AlIr (space group No. 221), random distribution of iridium vacancies, 12% of Ir sites, equivalent to 6.1 per 100 total lattice sites
functional: DFT (PBEsol)
shortest distance from Ir to the nearest Ir: 2.88 Å
shortest distance from Ir to the nearest Al: 2.50 Å
shortest distance from Al to the nearest Al: 2.68 Å